DFT results

formula & space group & theory & result \\
\hline
Y2CoNi & P21/m & r2SCAN & bulk modulus B0 71 GPa \\
CaZn5 & P6/mmm & r2SCAN & Bader volume averaged over Ca sites 14.2 Å³; Bader volume averaged over Zn sites 17.6 Å³ \\